Calculated properties

Zr4TiC2N3 (C2/m) was studied in DFT-r2SCAN, where its G-modulus equals 177 GPa and its elastic modulus equals 429 GPa.

Within DFT-r2SCAN, RuIr4Pd2Hg2CdGa6 (Pmm2) is found to have a volume per atom of 15.5 Å³/atom.

TiSiO4 (F-43m) was studied in DFT-HSE06, where its computed Eg^dir equals 6.10 eV.

In the lab, MnAl (τ (L1_0), P4/mmm) shows a density of 5.2 g/cm³. Within DFT-r2SCAN, MnAl (C2/m) is found to have a density ρ of 4.87 g cm⁻³, an energy relative to competing phases of 25 meV atom⁻¹, a cohesive energy of the solid of 3.71 eV per atom and a D(EF) of 0.35 per eV per atom.